Crystal, Symmetry, Method, Result
Ni5Cu, #187, r2SCAN meta-GGA, elastic stiffness c13 111.1 GPa; elastic stiffness c33 357.4 GPa; elastic stiffness c44 60.37 GPa; maximum local spin moment 0.770 μB; Poisson's ratio (Hill) 0.312; longitudinal wave speed c_L in a polycrystal 5.743 km/s
Ga4AlPN6, R3, DFT (PBEsol), elastic stiffness c13 88.79 GPa; elastic stiffness c33 372.7 GPa; elastic stiffness c44 23.72 GPa; Poisson's ratio (Hill) 0.354
RbLuTe2, #194, r2SCAN meta-GGA, elastic stiffness c13 17.68 GPa; elastic stiffness c33 55.20 GPa; elastic stiffness c44 19.34 GPa; Poisson's ratio (Hill) 0.244; longitudinal wave speed c_L in a polycrystal 3.091 km/s; transverse sound velocity v_t of the polycrystalline aggregate 1.799 km/s
Mg2TiS4, #164, r2SCAN meta-GGA, elastic stiffness c13 38.71 GPa; elastic stiffness c33 125.2 GPa; elastic stiffness c44 18.83 GPa; Poisson's ratio (Hill) 0.328; longitudinal wave speed c_L in a polycrystal 5.816 km/s; transverse sound velocity v_t of the polycrystalline aggregate 2.942 km/s
Mn4CuC2As, #187, DFT (PBEsol), elastic stiffness c13 143.8 GPa; elastic stiffness c33 274.6 GPa; elastic stiffness c44 84.30 GPa; maximum local spin moment 2.049 μB; Poisson's ratio (Hill) 0.306; longitudinal wave speed c_L in a polycrystal 6.268 km/s
thorium nitride fluoride (ThNF), #166, HSE06 hybrid DFT, elastic stiffness c13 90.73 GPa; elastic stiffness c33 206.9 GPa; elastic stiffness c44 69.05 GPa; Poisson's ratio (Hill) 0.296; longitudinal wave speed c_L in a polycrystal 4.972 km/s; transverse sound velocity v_t of the polycrystalline aggregate 2.674 km/s
MnAu5Sb, P4/mmm, r2SCAN meta-GGA, elastic stiffness c13 100.5 GPa; elastic stiffness c33 137.1 GPa; elastic stiffness c44 28.19 GPa; maximum local spin moment 4.480 μB; M_orb for the most magnetic atomic species -0.008 μB; Poisson's ratio (Hill) 0.404
KTlBr2, R-3m, DFT-LDA, elastic stiffness c13 21.71 GPa; elastic stiffness c33 29.55 GPa; elastic stiffness c44 18.55 GPa; Poisson's ratio (Hill) 0.336; longitudinal wave speed c_L in a polycrystal 2.640 km/s; transverse sound velocity v_t of the polycrystalline aggregate 1.312 km/s